formula & symmetry & case & functional & plasma energy of the free electrons [eV] \\
\hline
MgCu3 & Pm-3m & - & r2SCAN, from the optical spectrum & 8.83 \\
Ba2SrLaZr2Ti2N8 & P4mm & - & r2SCAN+rVV10, from the optical spectrum & 2.44 \\
KSr2Ta3O9 & P-3m1 & - & r2SCAN, from the optical spectrum & 4.10 \\
Sr4TiTa3O12 & Im-3m & - & r2SCAN, from the optical spectrum & 4.33 \\
Ba2Nb2O5 & P4/mmm & - & r2SCAN, from the optical spectrum & 4.19 \\
BaPd5 & P6/mmm & - & r2SCAN, from the optical spectrum & 4.19 \\
Cu8Al2Si & C2/m & - & r2SCAN, from the optical spectrum & 7.23 \\
AuHgIn & R-3m & - & r2SCAN, from the optical spectrum & 7.38 \\
Mg2Cu2SnGe & P-4m2 & - & r2SCAN, from the optical spectrum & 6.75 \\
Li2PtIn & P4/nmm & - & r2SCAN, from the optical spectrum & 5.66 \\
MgSc2Hf2TiN6 & C2/m & - & r2SCAN, from the optical spectrum & 4.94 \\
NH4Ga4F12 & P3m1 & wavelength: 633, thickness: 10 & r2SCAN, from the optical spectrum & 2.21 \\
NbSe5 & Cmcm & - & r2SCAN, from the optical spectrum & 3.41 \\
Ca2Al3Si5 & Pm & - & r2SCAN, from the optical spectrum & 3.63 \\
SrNi12B6 & R-3m & - & r2SCAN, from the optical spectrum & 3.24 \\
rock-salt InSe & - & - & r2SCAN+rVV10, from the optical spectrum & 6.66 \\
MoO2 & I4_1/a & - & r2SCAN, from the optical spectrum & 2.43 \\
PdCuGe & P-62m & - & r2SCAN, from the optical spectrum & 5.90 \\
CsRb8AuO & Cmcm & wavelength: 633, thickness: 10 & r2SCAN, from the optical spectrum & 1.75 \\
Ca3Hf2N4 & P-3m1 & - & r2SCAN, from the optical spectrum & 2.95 \\
NaSn2N2 & R-3m & - & r2SCAN+rVV10, from the optical spectrum & 3.44 \\
Sc2Ti5Ge2N10 & P2/m & - & r2SCAN+rVV10, from the optical spectrum & 3.34 \\
Na2WMoO6 & Fm-3m & - & r2SCAN, from the optical spectrum & 5.10 \\
Te2Se & C2/m & - & r2SCAN+rVV10, from the optical spectrum & 6.09 \\
CsBa5Ta4Nb2O18 & P-6m2 & - & r2SCAN, from the optical spectrum & 1.53 \\
MgPtSi & Pnma & - & r2SCAN, from the optical spectrum & 5.15 \\
CuHf4S8 & F-43m & - & r2SCAN+rVV10, from the optical spectrum & 2.66 \\
SrNiH3 & Pm-3m & - & r2SCAN, from the optical spectrum & 4.90 \\
YSc6Se8 & P6_3mc & - & r2SCAN, from the optical spectrum & 1.84 \\
Ge4W3N9 & P-6m2 & - & r2SCAN, from the optical spectrum & 2.26 \\
Cu2MgS3 & Cc & - & r2SCAN, from the optical spectrum & 2.69 \\
Na3AuB3H3 & Im-3 & - & r2SCAN, from the optical spectrum & 1.67 \\